Mo3N2 [R-3m] by r²SCAN → elastic constant C11 547 GPa, elastic constant C12 239 GPa, elastic constant C13 203 GPa, elastic constant C33 678 GPa, elastic constant C44 136 GPa, elastic constant C14 30.3 GPa
GaIrRhY₂ [#44] by r²SCAN → elastic constant C44 16.8 GPa, elastic constant C55 57.7 GPa, elastic constant C66 32.1 GPa
Rh₉Y₂La [#166] by r²SCAN → elastic constant C11 270 GPa, elastic constant C12 141 GPa, elastic constant C13 113 GPa, elastic constant C33 296 GPa, elastic constant C44 34.4 GPa, elastic constant C14 20.3 GPa
Co₂BiBP₂O₁₀ [#11] by r2SCAN+U → elastic constant C46 26.9 GPa
NiSr₂Si₃ [#69] by r²SCAN → elastic constant C11 167 GPa, elastic constant C12 25.9 GPa, elastic constant C13 46.1 GPa, elastic constant C22 114 GPa, elastic constant C23 25.7 GPa, elastic constant C33 169 GPa
RuSnSe [#14] by r²SCAN → elastic constant C44 29.6 GPa, elastic constant C55 28.3 GPa, elastic constant C66 54.5 GPa, elastic constant C15 13.6 GPa, elastic constant C25 -11.1 GPa, elastic constant C35 -20.3 GPa
BaSn2O3 [C2/c] by r²SCAN → elastic constant C44 19.2 GPa, elastic constant C55 18.7 GPa, elastic constant C66 12.0 GPa, elastic constant C15 -7.0 GPa, elastic constant C25 -3.1 GPa, elastic constant C35 -6.3 GPa
ZnCu₂SiSe₂S₂ [#5] by r²SCAN → elastic constant C46 0.7 GPa
Al₄IrY₂Ge₂ [#139] by r²SCAN → elastic constant C11 210 GPa, elastic constant C12 40.0 GPa, elastic constant C13 51.3 GPa, elastic constant C33 207 GPa, elastic constant C44 59.8 GPa, elastic constant C66 57.1 GPa
LaAl3Ge3 [R-3] by r²SCAN → elastic constant C15 -10.4 GPa
Pt3IrS8 [R-3m] by r2SCAN+rVV10 → elastic constant C11 175 GPa, elastic constant C12 70.8 GPa, elastic constant C13 22.7 GPa, elastic constant C33 49.6 GPa, elastic constant C44 7.2 GPa, elastic constant C14 -0.4 GPa
PdBiAgS₃ [#19] by r²SCAN → elastic constant C44 14.6 GPa, elastic constant C55 16.1 GPa, elastic constant C66 21.3 GPa
CaY3Zn4 [P4/mmm] by r²SCAN → elastic constant C11 116 GPa, elastic constant C12 16.5 GPa, elastic constant C13 40.4 GPa, elastic constant C33 93.3 GPa, elastic constant C44 47.5 GPa, elastic constant C66 27.0 GPa
Ag₄SeF₃ [#139] by r²SCAN → elastic constant C11 105 GPa, elastic constant C12 57.9 GPa, elastic constant C13 65.3 GPa, elastic constant C33 141 GPa, elastic constant C44 1.5 GPa, elastic constant C66 3.1 GPa
Zn₂IrNi₉ [#123] by r²SCAN → elastic constant C11 283 GPa, elastic constant C12 166 GPa, elastic constant C13 171 GPa, elastic constant C33 266 GPa, elastic constant C44 134 GPa, elastic constant C66 134 GPa
Zr3Ni [Cmcm] by r²SCAN → elastic constant C44 37.9 GPa, elastic constant C55 39.5 GPa, elastic constant C66 30.2 GPa
La₈As₃Se₅ [#166] by r2SCAN+rVV10 → elastic constant C11 126 GPa, elastic constant C12 38.7 GPa, elastic constant C13 56.7 GPa, elastic constant C33 105 GPa, elastic constant C44 61.4 GPa, elastic constant C14 -25.7 GPa
CoPO₄ [#63] by r2SCAN+U → elastic constant C44 91.6 GPa, elastic constant C55 75.2 GPa, elastic constant C66 70.1 GPa
TaHfSc₂N₄ [#10] by r²SCAN → elastic constant C44 193 GPa, elastic constant C55 195 GPa, elastic constant C66 179 GPa, elastic constant C15 -29.2 GPa, elastic constant C25 30.9 GPa, elastic constant C35 -1.1 GPa
CsO₂ [#12] by r²SCAN → elastic constant C11 35.6 GPa, elastic constant C12 9.6 GPa, elastic constant C13 19.0 GPa, elastic constant C22 28.3 GPa, elastic constant C23 17.4 GPa, elastic constant C33 31.5 GPa
Al₂Au₁₀Sr [#69] by r²SCAN → elastic constant C11 169 GPa, elastic constant C12 76.9 GPa, elastic constant C13 74.9 GPa, elastic constant C22 171 GPa, elastic constant C23 96.6 GPa, elastic constant C33 114 GPa
In₄Bi₂S₉ [#11] by r2SCAN+rVV10 → elastic constant C44 29.0 GPa, elastic constant C55 16.3 GPa, elastic constant C66 20.7 GPa, elastic constant C15 -1.4 GPa, elastic constant C25 4.7 GPa, elastic constant C35 -2.3 GPa
AgPd₃Fe₂ [#123] by r²SCAN → elastic constant C11 220 GPa, elastic constant C12 105 GPa, elastic constant C13 142 GPa, elastic constant C33 208 GPa, elastic constant C44 69.4 GPa, elastic constant C66 30.2 GPa
C₁₄H₂₈Co₃N₆O₂₀P₄ [#2] by r2SCAN+rVV10 → elastic constant C24 -1.5 GPa, elastic constant C25 1.2 GPa, elastic constant C26 0.9 GPa, elastic constant C34 5.7 GPa, elastic constant C35 14.8 GPa, elastic constant C36 3.6 GPa